Calculated properties

Calculations on an O atom (bonded to 3 Al at 1.79 to 1.95 Å; 4.5 Å into the amorphous Al2O3 from the SiO2/Al2O3 interface nearest the channel's lower face) in a stack of Al2O3 on Si(001) with an interfacial SiO2 layer with HSE06 (remark: one small model of the interface) yield an intrinsic-atomic-orbital (IAO) charge of O (ground state) of -0.89 e.
Calculations on PhEt adsorbed on Mo(321) (PhEt: ethylbenzene) with r2SCAN+rVV10//rev-vdW-DF2 (remark: the same calculation in rev-vdW-DF2 missed its lab check on binding energies) yield a harmonic free energy of adsorption at 10 Pa (200 °C) of -1.69 eV, a harmonic free energy of adsorption at 10 Pa (300 °C) of -1.39 eV and a harmonic free energy of adsorption at 10 Pa (400 °C) of -1.10 eV.
With rev-vdW-DF2, we obtain for the reaction CH3* → CH2* + H* on Al-terminated θ-CuAl2(001) precovered with 4.1 CH3 per nm² (1.46 nm² cell) (remark: this method missed its lab check on clean surfaces' barriers; the surface itself rearranges) an activation barrier from the adsorbed reactant of 1.48 eV, a reverse activation barrier from the separately adsorbed products of 1.66 eV and an energy of the transition state less that on the clean surface, both relative to the gas of -0.01 eV.
Calculations on SiI2 adsorbed on Si-terminated t-MoSi2(112) with optB88-vdW//rev-vdW-DF2 (remark: the same calculation in rev-vdW-DF2 missed its lab check on binding energies; a pose with a barely broken bond is lower; some starts fell apart, so it may be short-lived) yield a harmonic free energy of adsorption at 10 Pa (200 °C) of -0.99 eV, a harmonic free energy of adsorption at 10 Pa (300 °C) of -0.71 eV and a harmonic free energy of adsorption at 10 Pa (400 °C) of -0.44 eV.
With r²SCAN, we obtain for Zr5Ir3 in P63/mcm (r2SCAN structure) a product ρλ of resistivity and mean free path (constant mean free path, along a) of 29.2 ×10⁻¹⁶ Ω m², a product ρλ of resistivity and mean free path (constant mean free path, along c) of 11.0 ×10⁻¹⁶ Ω m² and a product ρλ of resistivity and mean free path (constant mean free path, from the conductivity's mean over directions) of 18.8 ×10⁻¹⁶ Ω m².
Calculations on CH2NC(CH3)NC* on Ru(0001) with optB88-vdW//rev-vdW-DF2 (remark: the same calculation in rev-vdW-DF2 missed its lab check) yield a formation energy (against CH4(g), NH3(g) and H2(g)) of 3.94 eV.
With r2SCAN on HSE06 geometries, we obtain for Cu_Zr in monoclinic ZrO2 (charge +1, spin 1, about C1 symmetry, nucleus: Zr with 7 O at 2.04 to 2.36 Å, 2.36 Å from the atom with the most spin) (remark: hardly checked against measurements for such a metal; a lower, rearranged state exists; the isotropic part is numerically unsure by about 3 MHz; the isotropic part lacks core polarization; in a test radical the isotropic part was over 25% off the all-electron value) an isotropic ⁹¹Zr hyperfine coupling a of 9.02 MHz.
With r²SCAN, we obtain for the 13 O atoms (those within 4 Å of the defect) at an O vacancy (charge 0; the missing O was bonded to 2 In and 1 Ga; nearest metals In at 1.9 Å, In at 1.9 Å, Ga at 3.0 Å, In at 3.1 Å and Ga at 3.5 Å) in am-InGaZnO4 (remark: not checked against measurements; a learned potential made the glass) a mean initial-state O 1s binding-energy shift (relative to the same atoms without the defect) of 0.01 eV.
With LDA, we obtain for Ti-doped tetragonal Hf0.5Zr0.5O2 (P42/nmc) with 18.8% of the cation sites substituted (stress-free, Hf13Zr13Ti6O64 SQS supercell, one configuration) (remark: the same calculation in r2SCAN+rVV10 missed its lab check; the tetragonal cell is distorted, and is tetragonal only on average; the cell is held, and may deform if free) a mean static permittivity (at fixed strain) of 40.3, a lowest principal static permittivity (at fixed strain) of 20.8, a middle principal static permittivity (at fixed strain) of 41.2 and a highest principal static permittivity (at fixed strain) of 59.1.
With r²SCAN, we obtain for Cu(Ti) Σ11 (113)/[1-10] symmetric tilt grain boundary, fcc Cu host with Ti at the boundary (areal solute density 1/0.85 nm⁻²) (remark: not checked against measurements) a free-surface segregation energy from a substitutional site in bulk Cu (negative if bound) (solute left where the cleavage finds it) of 0.29 eV.
Calculations on an O vacancy near the HfO2/SiO2/Si0.75Ge0.25(001) interface (Si0.75Ge0.25 strained to Si) (2.6 Å into the amorphous SiO2 from interface 1, the upper (001) face of Si0.75Ge0.25 against SiO2, total charge 0, reaction: among the atoms of Si-Si + H2, a step that breaks H-H and forms Hf-O, Si-H and Si-H) with RPBE (remark: one path at one site in one model; the reactants have a lower arrangement; not checked against measurements) yield an energy of the initial state relative to the neutral site alone and H2 in the gas of 0.57 eV.
With B2GP-PLYP-D3(BJ)//ωB97X-D3(BJ), we obtain for gaseous (CH2SiH2)3 (name: 1,3,5-trisilacyclohexane) a vertical ionization energy of 10.31 eV and an adiabatic ionization energy of 9.35 eV.
Calculations on the (201) surface of CoSi in P213 (outer planes as cut: Co/Co/Co/Co at depths of 0.0/0.2/0.6/0.7 Å) with RPBE//rev-vdW-DF2 (remark: not checked against measurements) yield a work function of 4.18 eV. Measurements on CoSi (P213) find a work function of 4.87 eV (polycrystal).
With r²SCAN, we obtain for a vacancy of O in HfZrO4 in Pc (an ordered alloy, in its lowest form at each charge) (remark: not checked against measurements) a lowest principal value of the elastic dipole (positive if it expands the crystal) (charge +2, Fermi level at the valence band top) of -4.7 eV, a middle principal value of the elastic dipole (positive if it expands the crystal) (charge +2, Fermi level at the valence band top) of 3.7 eV and a highest principal value of the elastic dipole (positive if it expands the crystal) (charge +2, Fermi level at the valence band top) of 5.1 eV.
With ωB97M-V//ωB97X-D3(BJ), we obtain for the gas-phase ion-pair formation e⁻ + InMe2(CH2Ph) → InMe(CH2Ph)⁺ + CH3⁻ + e⁻ (remark: not checked against measurements) a thermochemical threshold energy at 0 K of 8.40 eV.
Calculations on an O vacancy with 2 N in place of 2 O beside it (charge 0; 1.3 Å into the amorphous Al2O3 from the interface; nearest its centre are Al at 1.3 Å, N at 1.3 Å and N at 1.8 Å) in a stack of amorphous Al2O3 on amorphous InGaZn4O7 with PBEsol on HSE06 geometries (remark: atoms' shifts narrowly missed their lab check; one small model of the interface; includes a wider rearrangement of the stack; atoms move off their sites) yield an initial-state O 1s binding-energy shift caused by the defect (one atom 4.6 Å from the defect's centre) of -0.34 eV.
With r2SCAN+rVV10, we obtain for Ti single atom on free-standing 1L 1T-PtSe2 with one V_Pt (adsorbed state for incidence from below) (remark: the atom pulls one of the sheet's from its place) a Bader charge of Ti of 1.51 e, a Hirshfeld moment of Ti of 0.00 μB, a net spin moment of 0 μB, a shortest Ti-Pt distance of 2.35 Å and a shortest Ti-Se distance of 2.63 Å.
Calculations on one Mo atom filling a monovacancy 2.2 Å beneath the Ta(110) surface with RPBE on rescaled rev-vdW-DF2 geometries (remark: the same calculation in rev-vdW-DF2 missed its lab check on pure metals) yield a substitution energy (Mo taken from solid Mo, Ta returned to solid Ta) of -0.30 eV and a segregation energy (from the like site 4.6 Å deep, negative if this site is favored) of 0.06 eV.
Calculations on a C atom (in a molecule with no bond to the surface; bonded to 2 H, C and P) of intact adsorbed BuPO3H2 on amorphous SiO2 with 4.1 Si-CH3 per nm² (coverage 0.69 per nm²) with HSE06 ΔSCF on r2SCAN+rVV10 geometries (remark: its lab check passed, but had no case like this; one small patch, and a learned potential made the glass) yield a core-level C 1s binding energy (from the vacuum level of the adsorbate-free surface, calibrated to one measured line) of 289.84 eV.
Calculations on a Si atom (bonded to 3 O at 1.61 to 1.65 Å and 1 Si at 2.34 Å; 3.3 Å from the defect's centre; 1.6 Å into the amorphous SiO2 from the interface) at an O vacancy (charge 0; 0.7 Å into the amorphous SiO2 from the interface) in a stack of orthorhombic Hf0.5Zr0.5O2(100) on amorphous SiO2 with r2SCAN ΔSCF on HSE06 geometries (remark: atoms' shifts narrowly missed their lab check; one small model of the interface; the alloy is an ordered stand-in; atoms move off their sites; the frozen core made Si's shifts 12% too large in test molecules) yield a core-level Si 2p binding-energy shift (relative to the mean line inside the amorphous SiO2 without the defect) of -1.74 eV.
Calculations on Zn and V co-doped wurtzite AlN (8.33% and 4.17% of cation sites, respectively) (stress-free, Al42Zn4V2N48 SQS supercell, one configuration) with r2SCAN+rVV10 yield a volume per cation site of 21.05 Å³, a c/a ratio of 1.603 and a mean internal parameter u of 0.3815.
With HSE06-D3(BJ)//r2SCAN+rVV10 with a ωB97M-V cluster correction, we obtain for the etch step (*Si)GeBr3 → *SiBr + GeBr2(g) (GeBr2 leaving) on (111) surface of silicon with one H atop every top-layer Si atom (1.15 nm² surface cell) (remark: r2SCAN+rVV10 missed its lab check on barriers) an activation barrier of 1.18 eV and a reverse barrier (from the adsorbed products) of 0.88 eV.
With r2SCAN+rVV10, we obtain for single manganese adatom on suspended monolayer InSe without defects (transition state for permeation through the layer) (remark: the top is a crossing of two electronic states) a distance from the sheet's mid-plane of 1.42 Å, a Bader charge of Mn of 0.68 e, a shortest Mn-Se distance of 2.44 Å, a shortest Mn-In distance of 2.57 Å and a deformation energy of the sheet of 2.15 eV.
With PBE0-D3(BJ)/SMD//B3LYP-D4, we obtain for the aqueous cleavage of the Si-O bond of Si(OH)F2-OSiH3 (a cluster model of SiO2) by H2PO4⁻ (3 further explicit waters, etchant at 1 mol/L, an alternative to the lowest path found, associative path) (remark: this method missed its lab check) a Gibbs energy barrier at 25 °C (largest rise from the reactants or any minimum reached first) of 40.6 kJ/mol.
Calculations on the ligand transfer F* + AlCl(CH3)2 → Cl* + AlF(CH3)2, which hands Cl to a top Zn atom (originally bonded to 4 F and 1 O; already with 1 Cl in place of as many F) on F-terminated wurtzite ZnO(10-10) with 11.9 F/nm² (1.34 nm² surface cell) with r2SCAN+rVV10 (remark: not checked against measurements; the surface is metastable, as it has a lower form) yield an adsorption energy before reaction (negative if bound) of -2.02 eV, a reaction energy (from the separated reactants to the separated products) of -0.65 eV, a reaction energy (from the separated reactants to the adsorbed products, before desorption) of -2.41 eV and a desorption energy of the gaseous product of 1.76 eV.
With binary-encounter-Bethe (BEB) theory on Hartree-Fock orbitals with an ωB97M-V threshold, we obtain for gaseous (SiCl3)2O (name: hexachlorodisiloxane) (remark: not checked against measurements) a total electron-impact ionization cross section at 12 eV of 0.0367 Å², a total electron-impact ionization cross section at 15 eV of 1.58 Å², a total electron-impact ionization cross section at 20 eV of 6.85 Å², a total electron-impact ionization cross section at 30 eV of 14.6 Å², a total electron-impact ionization cross section at 50 eV of 21.2 Å² and a total electron-impact ionization cross section at 70 eV of 22.7 Å².
Calculations on an O atom (bonded to 2 In and 2 Zn; 2.95 Å from the defect) at interstitial H (charge +1; as a hydroxyl; nearest metals Ga at 2.3 Å, Ga at 2.5 Å, Ga at 2.5 Å, In at 2.6 Å and Zn at 3.0 Å) in In-Ga-Zn oxide (amorphous, 2:2:1 metal atomic ratio) with r²SCAN (remark: not checked against measurements; a learned potential made the glass; without the cell's charged background, about 0.2 eV higher per unit of positive charge; with the core hole its sign may differ) yield an initial-state O 1s binding-energy shift (relative to its element's mean in the defect-free film) of 0.21 eV and an initial-state O 1s binding-energy shift (relative to the same atom without the defect) of 0.26 eV.
With r²SCAN, we obtain for cation-deficient wurtzite Al0.67Sc0.33N with 2.08% of cation sites vacant to compensate Ti on 6.25% of cation sites (zero external stress, single Al28Sc16Ti3N48 SQS cell, lowest-lying free (unconstrained) switching path found, 48-f.u. cell) (remark: not checked against measurements) a switching barrier of 42.2 meV per formula unit.
Calculations on one Ag atom on unsupported monolayer h-BN with a four-atom pore (one B and its three neighbours missing) with rev-vdW-DF2 on r2SCAN+rVV10 geometries (remark: not checked against measurements; leaving the opening costs more; this method shows no barrier at that structure) yield a barrier to pass through the sheet from its deepest site of -0.01 eV.
With harmonic transition-state theory on r2SCAN+rVV10//rev-vdW-DF2, we obtain for the surface reaction HCN_ads → CN_ads + H_ads on CoSi2(110), Co/Si termination (remark: the same calculation in rev-vdW-DF2 missed its lab check on barriers) a log10 of the forward rate constant in s⁻¹ (200 °C) of 2.8, a log10 of the forward rate constant in s⁻¹ (300 °C) of 4.6, a log10 of the forward rate constant in s⁻¹ (400 °C) of 5.9, a log10 of the backward rate constant in s⁻¹ (300 °C, per site at unit coverages) of 5.3 and a log10 of the reaction probability per collision from the gas (300 °C) of 0.0.
With r2SCAN + T-matrix and Boltzmann transport, we obtain for Sn_Mg in MgO (neutral defects at 1e20 cm⁻³) (remark: this method missed its lab check) a mean phonon-defect scattering rate from the force-constant change alone (2 THz) of 0.30 ns⁻¹, a mean phonon-defect scattering rate from the force-constant change alone (3 THz) of 1.9 ns⁻¹, a mean phonon-defect scattering rate from the force-constant change alone (4 THz) of 9.1 ns⁻¹, a mean phonon-defect scattering rate from the force-constant change alone (6 THz) of 160 ns⁻¹, a mean phonon-defect scattering rate from the force-constant change alone (8 THz) of 140 ns⁻¹ and a mean phonon-defect scattering rate from the force-constant change alone (12 THz) of 170 ns⁻¹.
Calculations on the Be_Si–O_i center in 4H-SiC (4H polytype, charge -2, Cs symmetry, local vibrational mode: the 3rd highest of 5, mostly of atoms other than the defect's O and Be, in a phonon gap) with r²SCAN (remark: its lab check passed, but had no case like this) yield a harmonic wavenumber of 697 cm-1 and a harmonic wavenumber (¹⁸O in place of ¹⁶O at the defect's O) of 696 cm-1.